Relaxed structures from a DFT study of interstitial H near the interface of orthorhombic HfO2(100) on amorphous Al2O3

They can include metastable forms and reference structures, such as a clean host or a free molecule. Learned potentials proposed many of the starting structures, and made any amorphous part.

A periodic cell (Al54HHf50O181, charge -1), relaxed in HSE06:
286
Lattice="11.2608 0 0 0.0512 11.2991 0 0 0 24.4026" pbc="T T T"
O 7.094 3.965 0.018
O 6.181 1.609 0.078
O 1.376 3.417 0.139
O 3.608 8.168 0.107
O 7.486 8.69 0.116
O 4.49 10.759 0.087
O 4.681 4.492 0.225
O 8.591 6.11 0.157
O 10.05 10.062 0.374
O 8.966 2.198 0.496
O 11.091 6.474 0.523
O 1.817 10.976 0.524
Hf 6.402 11.082 0.93
Hf 4.133 6.386 1.046
Hf 1.9 1.68 1.107
Hf 8.83 4.25 1.128
Hf 11.061 8.34 1.213
Hf 5.521 3.046 1.45
Hf 1.07 5.08 1.403
Hf 9.846 0.637 1.543
Hf 7.527 7.208 1.497
Hf 3.248 9.715 1.453
O 3.763 1.824 1.804
O 8.146 10.924 1.962
O 10.603 4.05 2.067
O 1.542 8.578 2.066
O 5.907 6.172 2.218
O 9.429 7.921 2.404
O 5.092 10.196 2.448
O 0.437 1.166 2.476
O 7.296 3.422 2.534
O 2.803 5.647 2.506
O 6.046 1.225 2.674
O 3.86 7.984 2.709
O 1.633 3.404 2.752
O 8.342 5.663 2.773
O 10.549 10.253 2.839
O 0.403 6.381 3.111
O 7.095 8.527 3.108
O 2.664 10.897 3.13
O 9.38 1.776 3.212
O 4.882 3.945 3.213
Hf 4.341 0.649 3.703
Hf 8.784 9.638 3.686
Hf 11.116 2.9 3.756
Hf 6.58 5.124 3.84
Hf 2.121 7.416 3.767
Hf 7.538 1.844 4.063
Hf 3.069 4.086 4.099
Hf 9.855 6.355 4.065
Hf 5.32 8.632 4.078
Hf 0.818 10.867 4.094
O 3.176 2.024 4.616
O 0.955 8.832 4.644
O 7.702 11.079 4.62
O 9.973 4.327 4.654
O 5.436 6.594 4.687
O 0.16 1.307 5.105
O 2.415 5.831 5.104
O 9.189 8.098 5.068
O 4.684 10.378 5.097
O 6.917 3.544 5.156
O 5.785 1.309 5.339
O 3.55 8.11 5.348
O 1.312 3.555 5.373
O 8.068 5.825 5.35
O 10.338 10.35 5.405
O 8.801 2.038 5.816
O 4.322 4.3 5.829
O 11.075 6.566 5.808
O 6.592 8.841 5.801
O 2.083 11.068 5.83
Hf 1.944 1.802 6.383
Hf 8.711 4.084 6.389
Hf 4.21 6.358 6.383
Hf 10.966 8.616 6.381
Hf 6.484 10.875 6.372
Hf 9.942 0.629 6.712
Hf 5.469 2.874 6.728
Hf 0.959 5.137 6.714
Hf 7.737 7.405 6.702
Hf 3.25 9.672 6.731
O 6.055 6.246 7.235
O 3.762 1.716 7.287
O 10.535 3.974 7.282
O 1.531 8.556 7.28
O 8.286 10.788 7.295
O 0.468 1.132 7.706
O 7.239 3.417 7.723
O 2.73 5.667 7.681
O 9.505 7.941 7.739
O 5.044 10.185 7.771
O 6.12 1.155 8.004
O 1.611 3.393 8.022
O 8.422 5.66 7.954
O 3.895 7.932 7.958
O 10.625 10.177 7.997
O 0.391 6.27 8.442
O 7.164 8.492 8.443
O 9.376 1.761 8.47
O 4.891 3.974 8.468
O 2.698 10.764 8.492
Hf 4.371 0.593 9.037
Hf 11.076 2.857 9.026
Hf 6.607 5.142 8.982
Hf 2.125 7.364 8.979
Hf 8.837 9.682 9.046
Hf 9.853 6.356 9.347
Hf 0.838 10.788 9.301
Hf 7.574 1.837 9.405
Hf 3.096 3.993 9.362
Hf 5.374 8.555 9.381
O 5.361 6.518 9.799
O 3.164 1.96 9.919
O 0.94 8.77 9.904
O 10.007 4.331 9.962
O 7.685 11.109 9.955
O 2.453 5.733 10.209
O 0.203 1.214 10.263
O 7.005 3.587 10.296
O 9.258 8.095 10.389
O 8.024 5.869 10.51
O 4.723 10.317 10.472
O 3.514 8.047 10.605
O 10.274 10.389 10.589
O 5.706 1.35 10.69
O 1.293 3.485 10.702
O 6.711 8.854 11.003
O 8.82 2.007 11.15
O 4.356 4.244 11.187
O 11.061 6.571 11.173
O 2.086 10.911 11.185
Hf 1.855 1.592 11.551
Hf 8.57 4.141 11.622
Hf 4.083 6.276 11.585
Hf 11.009 8.694 11.62
Hf 6.476 10.829 11.682
Hf 0.794 5.019 11.938
Hf 7.833 7.388 11.937
Hf 9.928 0.585 12.141
Hf 3.369 9.519 12.079
Hf 5.263 2.748 12.234
O 5.889 6.767 12.325
O 10.364 4.072 12.625
O 3.396 2.026 12.723
O 2.397 5.876 12.714
O 1.477 8.472 12.746
O 8.373 10.588 12.668
O 0.321 1.578 12.874
O 7.068 3.407 12.935
O 8.3 5.687 13.061
O 9.646 8.019 13.098
O 11.02 10.269 13.08
O 6.138 0.947 13.184
O 5.176 9.842 13.151
O 3.817 7.713 13.333
O 1.336 3.78 13.755
O 7.348 8.207 13.819
O 9.355 1.921 13.886
Al 10.901 2.928 13.904
Al 5.599 7.725 13.874
O 2.823 10.344 13.86
Al 2.12 7.126 14.02
O 4.418 3.758 14.132
Al 8.655 9.437 14.058
Al 1.148 9.854 14.163
Al 7.86 2.704 14.323
Al 2.854 2.883 14.311
O 0.361 6.25 14.395
Al 7.666 5.709 14.702
Al 10.193 7.259 14.688
Al 6.387 0.328 14.802
O 5.919 6.052 14.78
Al 4.182 9.939 14.956
O 2.404 1.521 15.169
Al 4.451 5.147 15.182
O 7.778 10.521 15.232
O 2.851 5.99 15.324
O 1.527 8.376 15.256
O 8.073 4.113 15.38
Al 1.107 4.812 15.397
O 5.21 8.491 15.448
O 9.973 8.949 15.377
O 6.941 1.817 15.486
O 10.809 3.799 15.554
O 0.683 10.851 15.611
O 8.919 6.538 15.7
O 5.079 11.254 15.786
H 2.393 3.762 15.869
Al 1.691 0.73 16.44
O 3.175 9.95 16.481
Al 9.371 3.99 16.6
Al 10.925 9.848 16.574
O 4.448 4.905 16.939
Al 6.079 8.115 16.948
Al 2.188 8.606 16.896
Al 8.162 10.279 16.933
Al 7.305 2.005 17.167
O 9.056 2.328 17.225
O 1.123 5.363 17.183
O 7.813 8.603 17.28
Al 2.901 5.675 17.397
O 6.638 6.445 17.401
O 9.768 10.841 17.44
Al 4.338 10.967 17.453
Al 8.529 6.861 17.612
O 7.277 0.315 17.749
O 0.512 1.359 17.665
O 2.823 0.68 17.827
O 3.081 7.393 17.765
O 0.716 9.131 17.8
O 6.43 3.22 17.924
Al 5.921 4.86 17.891
O 5.307 9.383 17.879
O 8.969 5.066 17.952
Al 10.111 1.21 18.111
O 10.258 7.168 18.263
Al 0.199 5.876 18.576
O 5.037 0.26 19.001
Al 1.652 1.11 19.114
O 3.078 5.352 19.249
Al 0.038 8.338 19.303
Al 6.876 0.108 19.461
O 1.191 7.001 19.505
Al 4.966 9.23 19.572
O 10.136 2.088 19.701
O 1.648 2.856 19.694
O 5.823 4.957 19.654
O 7.939 6.8 19.713
Al 3.035 7.24 19.708
O 10.798 4.734 19.751
O 4.959 7.489 19.846
O 3.196 9.203 19.82
Al 8.996 5.145 19.928
O 0.528 11.172 19.939
O 8.692 0.164 20.083
O 9.785 8.897 20.138
Al 3.022 3.896 20.19
O 6.752 1.64 20.343
O 4.415 2.846 20.279
O 8.087 3.7 20.292
Al 6.268 6.471 20.325
O 6.396 9.971 20.337
Al 4.429 1.096 20.414
Al 0.057 3.189 20.36
Al 6.237 3.389 20.418
O 2.743 0.585 20.488
Al 8.55 1.969 20.607
Al 2.044 10.242 20.724
Al 10.211 10.581 20.65
O 0.812 8.953 20.97
Al 8.861 7.689 21.122
O 9.281 5.993 21.551
O 3.022 7.172 21.789
O 4.986 0.323 21.942
O 2.493 4.296 21.895
O 7.715 8.708 22.033
O 0.193 2.755 22.075
O 6.384 6.265 22.062
Al 6.308 10.275 22.083
O 6.172 3.538 22.241
O 8.688 2.082 22.382
O 0.464 6.35 22.435
Al 0.275 8.106 22.395
O 2.765 10.096 22.403
O 10.268 10.563 22.402
O 5.273 8.889 22.545
Al 2.124 5.899 22.62
Al 3.572 8.546 22.781
Al 1.767 2.987 22.872
O 9.828 7.984 22.893
Al 3.636 0.167 23.088
Al 6.561 7.78 23.1
Al 7.222 2.51 23.331
Al 10.018 6.007 23.276
O 2.718 1.623 23.38
Al 10.135 2.484 23.397
Al 6.021 4.989 23.377
Al 8.817 9.574 23.387
O 7.401 10.857 23.379
O 10.003 4.234 23.761
O 0.821 8.924 23.822
Al 0.268 10.667 23.793
O 11.118 1.124 24.208
O 2.427 5.833 24.347
O 5.894 6.683 24.315

A periodic cell (Al108HHf100O362, charge +1), relaxed in HSE06:
571
Lattice="11.312 11.2991 0 -11.2096 11.2991 0 0 0 24.4026" pbc="T T T"
O -4.121 15.252 0.04
O 7.145 15.25 0.034
O -7.652 8.15 0.107
O 3.611 8.154 0.109
O -3.781 8.68 0.118
O 7.474 8.687 0.117
O -6.768 10.734 0.09
O 4.493 10.738 0.089
O -5.028 12.891 0.092
O 6.238 12.887 0.088
O 1.389 3.402 0.166
O -2.67 6.101 0.164
O 1.431 14.701 0.16
O -6.531 15.777 0.237
O 4.732 15.773 0.23
O -2.621 17.401 0.157
O -1.216 10.055 0.373
O 10.046 10.053 0.365
O -0.171 6.467 0.53
O -9.441 10.958 0.523
O 1.817 10.961 0.53
O -2.249 13.486 0.502
O 9.012 13.485 0.492
O -0.12 17.765 0.524
Hf -4.859 11.062 0.935
Hf 6.403 11.057 0.931
Hf 4.185 17.665 1.047
Hf -2.431 4.24 1.134
Hf 4.132 6.37 1.052
Hf -9.305 12.957 1.12
Hf 1.95 12.961 1.12
Hf -2.38 15.54 1.133
Hf -0.203 8.336 1.216
Hf -0.15 19.634 1.208
Hf 1.067 5.067 1.414
Hf 1.117 16.366 1.409
Hf -3.736 7.197 1.5
Hf -8.014 9.695 1.455
Hf 3.244 9.697 1.456
Hf -1.368 11.922 1.547
Hf 9.895 11.922 1.54
Hf -5.689 14.328 1.458
Hf 5.573 14.325 1.452
Hf -3.686 18.496 1.495
O -7.443 13.101 1.821
O 3.815 13.102 1.819
O -3.114 10.904 1.972
O 8.149 10.906 1.966
O -0.66 4.034 2.077
O 1.538 8.558 2.074
O -0.611 15.337 2.081
O 1.592 19.856 2.067
O -5.355 6.16 2.225
O 5.905 6.163 2.226
O -1.833 7.904 2.411
O -1.782 19.204 2.401
O 0.434 1.147 2.48
O 2.801 5.63 2.518
O -6.171 10.178 2.456
O 5.088 10.177 2.452
O 0.483 12.446 2.486
O -3.915 14.705 2.55
O 7.347 14.703 2.541
O 2.853 16.927 2.511
O -7.401 7.965 2.716
O 3.855 7.965 2.716
O -5.161 12.505 2.683
O 6.099 12.502 2.677
O 1.631 3.386 2.767
O -2.921 5.648 2.783
O -0.708 10.229 2.838
O 1.681 14.683 2.761
O -2.87 16.949 2.776
O -0.654 21.528 2.829
O 0.401 6.356 3.128
O -4.166 8.51 3.117
O 7.094 8.511 3.112
O -8.599 10.881 3.131
O 2.659 10.879 3.136
O 0.454 17.657 3.121
O -1.832 13.055 3.223
O 9.43 13.055 3.214
O -6.329 15.227 3.226
O 4.933 15.226 3.219
Hf -2.476 9.619 3.686
Hf 8.786 9.618 3.678
Hf -6.869 11.929 3.702
Hf 4.389 11.928 3.699
Hf -0.148 2.88 3.757
Hf -4.683 5.103 3.839
Hf 2.117 7.395 3.771
Hf -0.097 14.18 3.759
Hf -4.631 16.404 3.84
Hf 2.17 18.693 3.765
Hf 3.066 4.067 4.103
Hf -1.409 6.334 4.07
Hf -5.942 8.611 4.078
Hf 5.317 8.607 4.075
Hf -10.444 10.846 4.086
Hf 0.815 10.846 4.095
Hf -3.676 13.126 4.066
Hf 7.586 13.122 4.056
Hf 3.116 15.363 4.096
Hf -1.357 17.632 4.062
O -3.559 11.058 4.631
O 7.704 11.056 4.625
O -8.035 13.303 4.625
O 3.227 13.303 4.627
O 1.009 20.11 4.649
O -1.291 4.306 4.664
O -5.819 6.573 4.7
O 5.433 6.57 4.701
O 0.953 8.81 4.657
O -1.24 15.605 4.667
O 0.161 1.282 5.109
O 2.411 5.811 5.122
O -2.075 8.076 5.079
O -6.577 10.355 5.104
O 4.681 10.353 5.1
O 0.208 12.584 5.117
O 2.466 17.108 5.112
O -2.02 19.373 5.068
O -4.297 14.826 5.173
O 6.967 14.821 5.159
O -5.427 12.589 5.346
O 5.833 12.585 5.337
O 1.306 3.535 5.383
O -3.194 5.801 5.372
O -7.711 8.085 5.357
O 3.547 8.084 5.358
O -0.928 10.329 5.408
O 10.334 10.324 5.398
O 1.359 14.833 5.379
O -3.146 17.102 5.355
O -0.19 6.544 5.824
O -4.671 8.817 5.815
O 6.59 8.816 5.805
O -9.179 11.043 5.834
O 2.079 11.044 5.839
O -2.413 13.317 5.829
O 8.854 13.317 5.817
O -6.896 15.575 5.849
O 4.372 15.58 5.836
O -0.136 17.843 5.815
Hf -2.55 4.055 6.385
Hf 4.208 6.332 6.387
Hf -0.3 8.592 6.378
Hf 6.482 10.846 6.356
Hf -4.774 10.854 6.365
Hf -9.26 13.077 6.373
Hf 1.991 13.077 6.379
Hf -2.501 15.363 6.388
Hf 4.261 17.631 6.378
Hf -0.243 19.889 6.369
Hf 0.96 5.117 6.712
Hf -3.528 7.384 6.706
Hf -8.012 9.65 6.722
Hf 3.246 9.645 6.725
Hf -1.27 11.906 6.708
Hf 9.994 11.899 6.693
Hf -5.737 14.152 6.729
Hf 5.516 14.15 6.711
Hf 1.01 16.414 6.708
Hf -3.477 18.68 6.695
O -0.728 3.957 7.295
O -5.211 6.225 7.255
O 6.05 6.225 7.252
O 1.523 8.532 7.297
O -2.977 10.764 7.305
O 8.28 10.773 7.301
O -7.443 12.988 7.293
O 3.81 12.997 7.296
O -0.678 15.256 7.297
O 1.581 19.836 7.29
O 0.468 1.105 7.71
O 2.728 5.64 7.708
O 0.514 12.407 7.722
O -3.968 14.695 7.749
O 7.286 14.684 7.721
O 2.783 16.937 7.691
O -1.709 19.216 7.739
O -1.76 7.912 7.755
O -6.217 10.158 7.779
O 5.039 10.156 7.774
O 1.618 3.362 8.019
O -2.852 5.634 7.998
O -7.366 7.906 7.974
O 3.888 7.909 7.974
O -0.644 10.15 8
O -5.084 12.432 8.008
O 6.162 12.422 7.989
O 1.66 14.665 8.023
O -2.789 16.937 7.959
O -0.591 21.448 7.993
O 7.161 8.465 8.449
O 0.385 6.244 8.463
O -4.099 8.469 8.463
O -8.56 10.745 8.494
O 2.692 10.743 8.497
O -1.834 13.04 8.48
O 9.432 13.037 8.46
O -6.315 15.249 8.484
O 4.948 15.256 8.472
O 0.447 17.546 8.451
Hf -0.175 2.821 8.998
Hf -4.669 5.12 8.981
Hf 2.116 7.348 8.983
Hf -2.431 9.668 9.044
Hf 8.83 9.653 9.037
Hf -6.833 11.866 9.018
Hf 4.415 11.858 9.018
Hf -0.143 14.139 9.017
Hf -4.605 16.422 8.985
Hf 2.174 18.638 8.978
Hf 3.094 3.988 9.345
Hf -1.414 6.344 9.348
Hf -10.425 10.749 9.274
Hf 0.827 10.758 9.287
Hf 7.617 13.085 9.339
Hf 3.143 15.279 9.338
Hf -1.362 17.646 9.331
Hf -5.898 8.539 9.367
Hf 5.37 8.531 9.378
Hf -3.636 13.127 9.403
O -5.883 6.5 9.83
O 5.345 6.489 9.817
O 0.931 8.75 9.917
O 7.687 11.09 9.948
O -8.024 13.247 9.92
O 3.237 13.244 9.924
O 0.999 20.049 9.908
O -1.232 4.298 9.974
O -3.575 11.099 9.963
O -1.185 15.623 9.983
O 2.421 5.707 10.235
O 2.517 17.008 10.219
O 0.199 1.173 10.273
O 0.238 12.485 10.287
O 7.056 14.829 10.276
O -4.231 14.867 10.335
O -2.007 8.076 10.401
O -1.941 19.376 10.388
O -6.525 10.292 10.483
O 4.725 10.292 10.48
O -3.183 17.148 10.513
O -3.218 5.812 10.605
O -7.732 8.02 10.633
O 3.509 8.025 10.631
O -0.992 10.373 10.602
O 10.276 10.37 10.596
O 1.292 3.451 10.687
O -5.499 12.628 10.686
O 5.766 12.621 10.678
O 1.356 14.76 10.689
O -4.524 8.843 11.014
O 6.731 8.844 11.001
O 8.909 13.286 11.113
O -0.203 6.572 11.19
O -9.156 10.874 11.177
O 2.093 10.879 11.176
O -2.374 13.307 11.156
O -6.885 15.522 11.215
O 4.412 15.515 11.201
O -0.135 17.875 11.17
Hf -2.669 3.997 11.533
Hf -9.339 12.848 11.485
Hf 1.914 12.853 11.491
Hf 4.091 6.26 11.599
Hf -0.247 8.703 11.634
Hf -2.625 15.432 11.624
Hf 4.151 17.544 11.599
Hf -0.188 19.991 11.617
Hf -4.774 10.822 11.678
Hf 6.488 10.808 11.671
Hf 0.831 5.032 11.865
Hf -3.438 7.421 11.917
Hf 0.845 16.317 11.883
Hf -3.368 18.677 11.934
Hf -7.878 9.498 12.085
Hf 3.378 9.508 12.087
Hf -1.242 11.903 12.143
Hf 10.036 11.872 12.138
Hf -5.902 14.025 12.192
Hf 5.353 14.009 12.195
O 5.88 6.782 12.331
O -5.33 6.731 12.352
O -0.814 15.382 12.634
O -0.899 4.179 12.673
O 2.362 5.913 12.712
O -2.875 10.615 12.673
O 8.4 10.627 12.667
O -7.825 13.257 12.734
O 3.443 13.256 12.733
O 2.418 17.183 12.7
O 1.491 8.5 12.767
O 1.552 19.788 12.76
O 0.375 1.652 12.881
O 0.446 12.918 12.904
O -4.132 14.672 12.941
O 7.134 14.719 12.921
O -1.609 8.04 13.128
O -0.206 10.302 13.086
O -2.914 16.975 13.068
O -1.567 19.35 13.087
O -0.13 21.607 13.072
O -2.853 5.666 13.23
O -6.055 9.75 13.151
O 5.191 9.794 13.151
O -5.131 12.213 13.179
O 6.164 12.233 13.171
H -1.902 5.44 13.322
O -7.44 7.658 13.377
O 3.805 7.696 13.399
O 1.346 3.877 13.849
O -3.886 8.181 13.83
O 7.361 8.208 13.81
O -1.889 1.991 13.856
Al -0.342 2.97 13.918
Al 5.608 7.748 13.876
Al -5.654 7.76 13.866
O -8.395 10.392 13.872
O 2.855 10.411 13.868
O -1.819 13.231 13.889
Al -0.289 14.248 13.923
O 1.407 15.153 13.865
Al 2.104 7.146 14.023
Al 8.64 9.465 14.046
Al 2.158 18.42 14.01
Al -2.624 9.474 14.058
O -6.821 15.065 14.115
O 4.458 15.067 14.105
Al 2.859 2.884 14.153
Al 1.187 9.898 14.168
Al 2.926 14.185 14.154
Al 1.248 21.168 14.169
Al -3.318 14.009 14.336
Al 7.93 14.06 14.337
O 0.3 6.345 14.45
O 0.369 17.633 14.421
Al -3.552 17.014 14.712
Al -1.067 18.619 14.697
O 5.904 6.049 14.779
O -5.361 6.05 14.789
Al -1.068 7.402 14.78
Al -4.848 11.632 14.809
Al 6.433 11.645 14.8
Al -3.626 5.777 14.899
Al -7.07 9.911 14.994
Al 4.206 9.926 14.968
Al 4.452 5.137 15.18
O -3.527 10.505 15.239
O 7.754 10.518 15.221
Al 4.499 16.431 15.18
O 2.742 5.797 15.324
O 1.547 8.403 15.268
O 2.797 17.08 15.321
O 1.643 19.682 15.257
O -3.187 4.143 15.445
Al 0.969 4.942 15.384
O -1.265 9.079 15.392
O -3.144 15.418 15.391
Al 1.019 16.233 15.375
O -1.204 20.314 15.351
O -6.016 8.486 15.464
O 5.246 8.497 15.459
O -4.249 13.108 15.47
O 7.018 13.131 15.463
O -8.956 13.439 15.526
O -0.493 3.843 15.567
O -10.493 10.939 15.6
O 0.777 10.974 15.603
O 2.384 13.445 15.552
O -0.441 15.14 15.561
O -2.315 17.868 15.702
O -2.325 6.624 15.762
O -6.23 11.293 15.775
O 5.049 11.3 15.767
O -8.044 9.91 16.508
O 3.224 9.92 16.485
Al -9.6 12.22 16.494
Al 1.709 12.227 16.492
Al -0.277 9.981 16.578
Al -1.871 15.276 16.634
Al -0.244 21.226 16.552
Al -1.895 3.941 16.683
O 4.415 4.865 16.931
Al 2.203 8.626 16.921
Al -3.086 10.274 16.935
Al 8.166 10.261 16.917
O 4.476 16.164 16.932
Al 2.252 19.905 16.922
Al -5.169 8.121 16.977
Al 6.082 8.113 16.97
O 1.155 5.229 17.203
Al -3.918 13.291 17.163
Al 7.349 13.286 17.16
O 1.206 16.518 17.196
O -2.219 2.296 17.303
O -3.44 8.605 17.32
O 7.817 8.59 17.284
O -2.171 13.625 17.262
O -4.608 6.417 17.361
O 9.76 10.837 17.407
O -1.494 10.881 17.433
O -4.593 17.732 17.405
Al 2.908 5.655 17.462
Al -6.947 10.979 17.466
Al 4.331 10.971 17.457
Al 2.958 16.939 17.462
Al -2.688 18.157 17.635
Al -2.716 6.879 17.689
O 3.094 7.375 17.734
O -3.954 11.602 17.73
O 7.293 11.591 17.705
O 0.515 12.689 17.734
O 3.141 18.657 17.741
O 0.427 1.359 17.753
O 0.725 9.173 17.79
O -8.435 11.976 17.817
O 2.839 11.956 17.834
O 0.766 20.442 17.778
O -5.938 9.396 17.891
O 5.326 9.398 17.892
O -4.801 14.51 17.892
O 6.469 14.505 17.898
Al -5.305 16.145 17.894
Al 5.964 16.139 17.892
O -2.26 5.07 17.986
O -2.249 16.365 17.965
O -0.961 7.167 18.248
Al -1.148 12.508 18.204
O -0.929 18.444 18.228
Al 10.08 12.436 18.281
Al 0.218 5.86 18.579
Al 0.256 17.143 18.566
O -6.188 11.579 18.997
O 5.082 11.581 19
Al -9.58 12.408 19.145
Al 1.685 12.4 19.15
O 3.099 5.354 19.279
Al 0.054 8.345 19.291
O 3.146 16.639 19.278
Al 0.087 19.622 19.274
Al -4.346 11.415 19.445
Al 6.92 11.424 19.423
O 1.225 7.011 19.457
O 1.258 18.29 19.458
Al -6.284 9.223 19.58
Al 4.99 9.233 19.584
O 1.672 2.864 19.714
O -3.306 6.801 19.695
Al 3.057 7.248 19.737
O 1.713 14.153 19.721
O -5.391 16.241 19.657
O 5.88 16.244 19.651
O -3.261 18.092 19.704
Al 3.097 18.534 19.732
O -1.095 2.162 19.78
O -0.433 4.767 19.792
O -6.284 7.478 19.831
O 4.978 7.49 19.842
O -8.059 9.186 19.812
O 3.213 9.2 19.818
O -1.066 13.42 19.761
O -0.407 16.038 19.762
O 8.851 11.522 19.894
Al -2.212 16.436 19.94
Al -2.243 5.142 19.954
O -10.736 11.159 19.951
O 0.524 11.158 19.954
O -2.483 11.488 20.003
O -1.47 8.892 20.129
O -1.431 20.183 20.117
Al 3.044 3.893 20.221
Al 3.089 15.18 20.223
O -3.183 3.72 20.304
Al -4.981 6.458 20.329
Al 6.276 6.457 20.326
O -4.859 9.985 20.338
O 6.43 9.998 20.332
O 6.85 12.928 20.344
O -6.784 14.136 20.303
O 4.484 14.133 20.297
O -3.136 15.001 20.299
Al 0.101 3.23 20.411
Al -6.788 12.387 20.43
Al 4.468 12.384 20.427
O -4.448 12.931 20.351
Al 0.127 14.506 20.397
Al -4.974 14.681 20.448
Al 6.296 14.679 20.443
O -8.471 11.868 20.49
O 2.789 11.872 20.5
Al -1.055 10.577 20.648
Al 10.223 10.557 20.639
Al -2.66 13.281 20.624
Al 8.627 13.309 20.616
Al -9.215 10.223 20.724
Al 2.049 10.226 20.733
O 0.824 8.928 20.963
O 0.86 20.228 20.951
Al -2.388 7.693 21.134
Al -2.344 18.979 21.128
O -1.988 5.995 21.563
O -1.933 17.282 21.556
O 3.025 7.168 21.785
O 3.072 18.461 21.779
O 2.513 4.298 21.916
O -6.23 11.61 21.949
O 5.035 11.613 21.944
O 2.56 15.587 21.916
O -3.55 8.701 22.031
O 7.711 8.697 22.03
O 0.227 2.77 22.113
O -4.871 6.249 22.061
Al -4.958 10.269 22.088
Al 6.307 10.275 22.084
O 0.26 14.059 22.102
O -4.826 17.551 22.062
O -5.029 14.822 22.263
O 6.239 14.814 22.259
O 0.465 6.345 22.434
Al 0.276 8.1 22.397
O -8.497 10.08 22.4
O 2.766 10.085 22.408
O -1.002 10.557 22.398
O 10.245 10.558 22.387
O -2.518 13.37 22.393
O 8.756 13.367 22.385
O 0.517 17.636 22.43
Al 0.327 19.39 22.387
O -5.99 8.874 22.533
O 5.273 8.882 22.527
Al 2.126 5.9 22.631
Al 2.177 17.191 22.628
Al -7.688 8.534 22.784
Al 3.576 8.54 22.787
Al 1.798 2.991 22.904
O -1.433 7.982 22.891
Al 1.833 14.282 22.897
O -1.382 19.276 22.882
Al -4.702 7.767 23.1
Al 6.555 7.769 23.097
Al -7.576 11.449 23.1
Al 3.688 11.455 23.099
Al -1.24 6.001 23.288
Al -1.192 17.295 23.281
Al -1.109 2.478 23.403
Al -2.449 9.568 23.391
Al 8.811 9.565 23.383
O -3.861 10.849 23.38
O 7.405 10.853 23.372
O -8.476 12.913 23.399
O 2.778 12.912 23.396
Al -3.976 13.793 23.356
Al -1.068 13.774 23.407
Al 7.298 13.788 23.356
Al -5.186 16.276 23.389
Al 6.078 16.27 23.385
O -1.256 4.228 23.771
O 0.819 8.918 23.823
Al 0.263 10.659 23.795
O -1.207 15.524 23.772
O 0.867 20.216 23.811
Al 0.313 21.957 23.786
O -0.142 1.11 24.211
O -0.092 12.412 24.217
O -5.367 6.667 24.315
O 5.891 6.672 24.317
O 2.423 5.826 24.356
O 2.475 17.121 24.352
